Within r²SCAN, (111) cleavage through a layer of substitutional Cr on Co sites in CoSi<sub>2</sub> (Fm-3m, No. 225) (fluorite lattice, Cr sheet at 2.05 per nm² = 1 per 4 2D primitive cells, neutral cell, interplanar spacing at the cut 1.53 Å, Si termination on both cleaved faces) (remark: not checked against measurements) is found to have a change in the rigid work of separation per Cr atom (from the pure crystal's) of -0.43 eV, a peak traction (in rigid separation) of 29.7 GPa and a relative change in the peak traction (from the pure crystal's) of -3.2 %.

(0001) cleavage through a layer of substitutional Cr on Co sites in Co (P6<sub>3</sub>/mmc, No. 194) (Cr areal density 4.78 nm⁻², i.e. 1 per 4 in-plane primitive cells, uncharged cell, interlayer spacing 1.98 Å at the cut) was studied in r2SCAN on rescaled PBEsol geometries (remark: not checked against measurements), where its change in the rigid work of separation per Cr atom (from the pure crystal's) equals -0.17 eV, its peak traction (in rigid separation, estimated at PBEsol's peak opening) equals 32.4 GPa and its relative change in the peak traction (from the pure crystal's, estimated at PBEsol's peak opening) equals -6.6 %.